Computed values

formula  space group  case  functional  remark  log tracer diffusion coefficient of Ag (or its upper limit) at 600 K in the perfect crystal [log₁₀ of cm²/s]  log10 of Ag's ionic conductivity (or its upper limit) at 600 K in the perfect crystal, in dynamics under a potential corrected by DFT [S/cm]
BaAg2GeS4  I-42m  element: Ag, temperature: 600, vacancies: 0  PET-MAD corrected by r2SCAN+rVV10, by classical dynamics  an upper limit  -8.35  -3.83